DFT results

DFT (r2SCAN) gives Cr on Ga's site in zinc-blende GaAs (F-43m) (neutral, 3 unpaired electrons) (remark: rough, as its electronic state depends on the k-points) a Cr-As bond length (4 nearest As atoms) of 2.45 Å and a k_stretch(Cr–As) for the 4 nearest As atoms of 6.4 eV/Å².